Computed values

DFT-PBEsol run on Tl2SiF6 in Fm-3m finished: atomic volume = 16.6 Å³/atom
PET-OMat-S+D3(BJ) (machine-learned potential) run on InGaO3 in Cm, +2.4% biaxial strain in the (001) plane finished: energy relative to the unstrained structure = 7.826 meV per atom, mean biaxial stress (tension positive) = 4.226 GPa
DFT-PBEsol run on rock salt CdS in Fm-3m, +4.5% biaxial strain in the (001) plane finished: calculated density = 5.736 g/cc, mean nearest-neighbour distance = 2.621 Å, min. Cd–1NN distance = 2.621 Å, distance from cadmium to the furthest atom in its first coordination sphere = 2.824 Å, strain perpendicular to the (001) plane = -3.008 % [measured: unstrained CdS (greenockite, hexagonal, P63mc): density = 4.82 g/cm³]
MACE-MPA-0 (machine-learned potential) run on CaPbTi2O6 in I-42m finished: atomic volume = 12.1 Å³/atom